Compound; Symmetry; Method; Result
CuCrS2; R3m; r²SCAN; "rms displacement along one axis at 0 K (Cu) 0.055 Å; rms displacement along one axis at 0 K (Cr) 0.041 Å; rms displacement along one axis at 0 K (S) 0.047 Å"
antiperovskite Sc3AlC; Pm-3m; r²SCAN; "rms displacement along one axis at 0 K (Sc) 0.045 Å; rms displacement along one axis at 0 K (Al) 0.055 Å; rms displacement along one axis at 0 K (C) 0.055 Å"
ordered Hf0.75Zr0.25S2; R-3m; r²SCAN+rVV10; "rms displacement along one axis at 0 K (Hf) 0.035 Å; rms displacement along one axis at 0 K (Zr) 0.042 Å; rms displacement along one axis at 0 K (S) 0.049 Å"
Eu(SCN)2; C2/c; r²SCAN; "rms displacement along one axis at 0 K (Eu) 0.040 Å; rms displacement along one axis at 0 K (C) 0.066 Å; rms displacement along one axis at 0 K (N) 0.073 Å; rms displacement along one axis at 0 K (S) 0.067 Å"
Ba3TiSn2O9; P-3m1; r²SCAN; "rms displacement along one axis at 0 K (Ba) 0.034 Å; rms displacement along one axis at 0 K (Ti) 0.038 Å; rms displacement along one axis at 0 K (Sn) 0.028 Å; rms displacement along one axis at 0 K (O) 0.058 Å"
Ba3Tm4O9; R32; r²SCAN; "rms displacement along one axis at 0 K (Ba) 0.044 Å; rms displacement along one axis at 0 K (Tm) 0.029 Å; rms displacement along one axis at 0 K (O) 0.064 Å"
Sn7GeO16; Immm; r²SCAN; "rms displacement along one axis at 0 K (Sn) 0.029 Å; rms displacement along one axis at 0 K (Ge) 0.034 Å; rms displacement along one axis at 0 K (O) 0.053 Å"
NaScS2; R-3m; r²SCAN; "rms displacement along one axis at 0 K (Na) 0.069 Å; rms displacement along one axis at 0 K (Sc) 0.047 Å; rms displacement along one axis at 0 K (S) 0.051 Å"
Ti3Ta2C4; C2/m; r²SCAN; "rms displacement along one axis at 0 K (Ti) 0.036 Å; rms displacement along one axis at 0 K (Ta) 0.026 Å; rms displacement along one axis at 0 K (C) 0.049 Å"
In4Se3; Pnnm; r²SCAN+rVV10; "rms displacement along one axis at 0 K (In) 0.047 Å; rms displacement along one axis at 0 K (Se) 0.047 Å"
Co2Al9; P21/c; r²SCAN; "rms displacement along one axis at 0 K (Co) 0.037 Å; rms displacement along one axis at 0 K (Al) 0.053 Å"
stannite Cu2ZnGeS4; I-42m; r²SCAN; "rms displacement along one axis at 0 K (Cu) 0.052 Å; rms displacement along one axis at 0 K (Zn) 0.048 Å; rms displacement along one axis at 0 K (Ge) 0.040 Å; rms displacement along one axis at 0 K (S) 0.049 Å"